{"formula": "alpha-Al2O3", "sg": "R-3c", "case": "interstitial W, charge +1, spin 1/2, about Ci symmetry, nucleus: Al with 6 O at 1.79 to 2.22 Å and 1 W at 2.28 Å, 2.28 Å from the atom with the most spin, mean of 2 alike", "xc": "PBEsol on HSE06 geometries", "quadrupole coupling eQVzz/h of ²⁷Al [MHz]": -12.4, "net spin on the atom (in its Voronoi cell) [electrons]": 0.007}
{"formula": "AlN (aluminum nitride)", "case": "H–C complex (H_i–C_N), charge -1, spin 1/2, about Cs symmetry, nucleus: Al with 4 N at 1.85 to 1.90 Å, 4.06 Å from the atom with the most spin, mean of 2 alike", "xc": "HSE06", "remark": "this charge is never the stable one", "quadrupole coupling eQVzz/h of ²⁷Al [MHz]": -2.97, "field-gradient asymmetry η": 0.85, "net spin on the atom (in its Voronoi cell) [electrons]": 0.005, "net s spin on the atom (in its PAW sphere) [electrons]": 0.002, "net p spin on the atom (in its PAW sphere) [electrons]": 0.002, "net d spin on the atom (in its PAW sphere) [electrons]": 0.001}